Computed values

When SnIn3Au2Pd2 (Pmm2, No. 25) is calculated with PET-OMat-S (machine-learned potential), the lowest optical phonon at the zone centre (negative if imaginary) is 21.88 cm⁻¹. When Cu4Sc3 (I4/mmm, No. 139) is calculated with GGA-PBEsol, the volume is 16 Å³ per atom. We ran SOGGA on Bi4Au3La3 (I-43d, No. 220) (P = 1 GPa) and found that its calculated band gap is 0.4 eV. We ran SCAN on ordered Cd0.75Zn0.25S (R-3m, No. 166) and found that its calculated band gap is 0.5 eV. When ZrTeSe4 (C2/m, No. 12) ((100) plane strained biaxially by +1.5%) is calculated with HSE06+D3, the calculated smallest direct gap is 0.999 eV, the hole mass (harmonic mean over directions) is 0.206 m_e, the energy relative to the unstrained cell is 4.345 meV/atom and the mean in-plane stress, positive in tension is 1.713 GPa. When delafossite CoPdO2 (R-3m, No. 166) (uniaxially strained by +2% along [0001], zero transverse strain) is calculated with PBEsol+U, the density of states within about 0.2 eV of the Fermi level is 0.142 states/eV per atom, the energy relative to the unstrained cell is 7.450 meV/atom and the uniaxial stress, positive in tension is 11.48 GPa. When GaLaCaSi (Amm2, No. 38) is calculated with GGA-PBEsol, the lowest optical phonon at the zone centre (negative if imaginary) is 111.6 cm⁻¹. When Al2NiFe (P4/mmm, No. 123) is calculated with HSE, the density of states within about 0.2 eV of the Fermi level is 0.231 states/eV per atom and the mean Fermi velocity is 6.984 10⁵ m/s.